Simulation summary

Formula & System & Method & Remark & Result \\
\hline
ferroelectric orthorhombic hafnium(IV) oxide & silicon–titanium complex (Si$_\text{Hf}$–Ti$_\text{Hf}$), charge +1, spin 1/2, about C1 symmetry, nucleus: Hf with 7 O at 2.00 to 2.58 Å, 2.58 Å from the atom with the most spin & PBEsol on HSE06 geometries & a lower, rearranged state exists; the electron may be partly the host's own; the isotropic part lacks core polarization & Hf-177 isotropic HFCC -5.99 MHz; ¹⁷⁷Hf dipolar HFC A$_{dip}$ (A∥ = A$_{iso}$ + 2A_dip) 0.34 MHz \\
amorphous SiO$_{2}$ surface with 1.4 free OH/nm² & etch step (*O)3Si(OH) + H2O(g) + H2O(g) → (*O)2Si(OH)2 + *OH + H2O(g) (H2O breaking the Si-O back bond, with a second H2O as the proton's relay), surface Si with pre-reaction bonds to O of 1.62, 1.63, 1.65 and 1.66 Å, of which the 1.66 Å one breaks, lateral cell area 1.45 nm² & transition-state theory on RPBE//r²SCAN+rVV10 & r2SCAN+rVV10 missed its lab check on barriers; one patch of a glass that a learned potential made; one site of one small amorphous model; the barrier may be largely the molecule's release from another site; the surface is metastable, as it has a lower form & decadic logarithm of the barrier-crossing rate constant in s⁻¹ from the adsorbed state at 25 °C 2.5; decadic logarithm of the barrier-crossing rate constant in s⁻¹ from the adsorbed state at 250 °C 6.5; decadic logarithm of the barrier-crossing rate constant in s⁻¹ from the adsorbed state at 600 °C 8.6 \\